HSE06 on r2SCAN geometries run on low-density a-InGaZnO4 (ρ = 5.53 g/cm³), O atom (bonded to 1 In and 2 Ga; 2.86 Å from the defect) at interstitial H (charge -1; as a hydroxyl; nearest metals In at 2.6 Å, Ga at 2.6 Å, Ga at 3.1 Å, In at 3.3 Å and Ga at 3.4 Å) (remark: such values missed their lab check; a learned potential made the glass; metals trap two of the electrons, and in HSE06 such forms are almost never as stable as charge +1) finished: ¹⁷O QCC (C_Q) = 6.25 MHz